DFT results

RuO4 in C2/c, ε_biax = +1% in the (001) plane; HSE06+D3; V/N 16.6 Å3/atom
CH5NO2 in Pc; r2SCAN+D4; V/N 8.5 Å3/atom